First-principles data

According to GLLB-SC, Cd3ZnS3Se (Pm) (+2.25% uniaxial strain along [010]) has a conduction-band effective mass of 0.15 m_0. According to DFT (PBEsol), LiSbSe2 (R-3m) has a conduction-band effective mass of 0.17 m_0. At the rev-vdW-DF2 level, tungsten molybdenum selenide (W3MoSe8) (P-6m2) (+3% uniaxial strain along [11-20]) (remark: doubtful) shows a conduction-band effective mass of 0.61 m_0. At the DFT (PBEsol) level, pyrite-type CdSe2 shows a conduction-band effective mass of 0.38 m_0. At the DFT (PBE) level, Mg2CdIn2SiO8 (Cm) shows a conduction-band effective mass of 0.26 m_0. At the r2SCAN meta-GGA level, HfSn2GeO8 (Cmm2) (+3% uniaxial strain along [100]) shows a conduction-band effective mass of 0.30 m_0. At the DFT (PBE) level, thortveitite-type YDS shows a conduction-band effective mass of 0.53 m_0. According to GFN1-xTB (tight binding), SnSi4C5 (R3m) (+1.5% biaxial strain in the (10-10) plane, other dimensions held) (remark: doubtful) has a conduction-band effective mass of 0.67 m_0. At the LDA+U level, Bi2FeAlO6 (R3) (+1% uniaxial strain along [0001]) shows a conduction-band effective mass of 2.59 m_0. According to mBJ, magnesium cadmium zinc sulfide (MgCdZn2S4) (P3m1) (-0.75% biaxial strain in the (0001) plane) has a conduction-band effective mass of 0.30 m_0. According to optB86b-vdW, copper gallium aluminum oxide (Cu2GaAlO4) (P-3m1) has a conduction-band effective mass of 0.55 m_0. At the DFT (PBE) level, TiSi3O8 (C2) (at 9 GPa) (remark: doubtful) shows a conduction-band effective mass of 5.16 m_0. According to rSCAN, WMo3Te8 (P-6m2) (+3% uniaxial strain along [0001]) has a conduction-band effective mass of 0.52 m_0. At the PBE+D3(BJ) level, BiSbTe3 (Pmc2_1) (+1.6% biaxial strain in the (001) plane, other dimensions held) shows a conduction-band effective mass of 0.10 m_0. According to DFT (PBE), t-selenium has a conduction-band effective mass of 0.25 m_0. According to DFT (PBEsol), Rb3Ge3Br2ClI6 (Cm) (+1.5% biaxial strain in the (001) plane, other dimensions held) has a conduction-band effective mass of 0.12 m_0. At the DFT (PBEsol) level, KLiTaNbO6 (R3) shows a conduction-band effective mass of 1.23 m_0. At the r2SCAN meta-GGA level, In6PAs5 (Pm) (remark: doubtful: the gap is so narrow that the bands may be inverted) shows a conduction-band effective mass of 0.02 m_0. At the PBEsol+U level, copper gold rhenium oxide (CuAuRe2O8) (I-4) shows a conduction-band effective mass of 0.85 m_0. According to DFT (PBEsol), SnO2 (stannic oxide) (C2/c) has a conduction-band effective mass of 0.29 m_0. As measured, SnO2 (P42/mnm) has an electron mass of 0.3 m_e (density-of-states). According to r2SCAN meta-GGA, In3Ga2AlAs6 (Cm) (remark: doubtful: the gap is so narrow that the bands may be inverted) has a conduction-band effective mass of 0.03 m_0. At the rev-vdW-DF2 level, Ga2SeS (P-6m2) (-2.4% biaxial strain in the (0001) plane) (remark: doubtful) shows a conduction-band effective mass of 0.42 m_0. At the rev-vdW-DF2 level, Ga2Te5 (digallium pentatelluride) (I4/m) shows a conduction-band effective mass of 0.17 m_0. According to revPBE, lithium lead hafnium selenide (Li2PbHfSe4) (Pmm2) (remark: doubtful) has a conduction-band effective mass of 0.45 m_0.